Calculated properties

When hexagonal Sc3Ru3BP2 in P-62m is calculated with r2SCAN, the cell length a is 6.576 angstrom, the unit-cell parameter c is 3.386 angstrom, the volumetric mass density is 6.690 g/cm³ and the mean nearest-neighbour distance is 2.457 angstrom. When monoclinic KRbMg3GeP4 in P2 (+1.2% uniaxial strain along [001]) is calculated with PET-MAD-S 1.6+D3(BJ) (machine-learned potential) (remark: without LO-TO splitting), the highest Γ-point phonon frequency is 388 1/cm. When orthorhombic IrSi in Pnma (on the lattice of NiSi) is calculated with HSE06, the density of electronic states g(E) within roughly 0.4 eV on either side of the Fermi level is 0.393 states/eV per atom. We ran PBEsol on rhombohedral Hf2GaGe3 in R-3m and found that its density of electronic states g(E) within roughly 0.2 eV on either side of the Fermi level is 0.620 states/eV per atom, its directionally averaged bare plasma frequency is 4.865 eV, its Drude ħω_p (ab-plane component) is 5.177 eV, its free-carrier plasma energy in the c direction is 4.172 eV, its ρ0λ averaged over transport directions is 11.49 10⁻¹⁶ Ω m² and its in-plane ρ0 × λ (⊥ c) is 10.33 10⁻¹⁶ Ω m². When tetragonal Zr2TiAu in P4/mmm is calculated with PBEsol, the density of electronic states g(E) within roughly 0.2 eV on either side of the Fermi level is 0.872 states/eV per atom and the average vF is 2.575 10⁵ m/s. When cubic Ag3AsO4 in P-43n is calculated with r2SCAN (remark: without LO-TO splitting), the highest Γ-point phonon frequency is 772 1/cm. We ran r²SCAN+rVV10 on orthorhombic RuPdSi2 in Pmc2_1 and found that its theoretical VBM–CBM gap is 0.00 eV. When tetragonal Pb5SSe3Te in I4mm (-0.75% uniaxial strain along [001]) is calculated with revTPSS, the theoretical VBM–CBM gap is 0.46 eV. We ran PBEsol on tetragonal Sc4MgAg in P4/mmm and found that its average volume per atom is 22.2 Å³ per atom. We ran HSE06 on rhombohedral Y6WO12 in R-3 and found that its theoretical VBM–CBM gap is 4.70 eV. When trigonal ordered PbGe0.5Si0.5 in P3m1 is calculated with PBEsol, the density of electronic states g(E) within roughly 0.2 eV on either side of the Fermi level is 0.383 states/eV per atom. We ran SOGGA on CoPd3 in P4/mmm (-1% biaxial strain in the (001) plane) (remark: doubtful) and found that its average vF is 3.699 10⁵ m/s.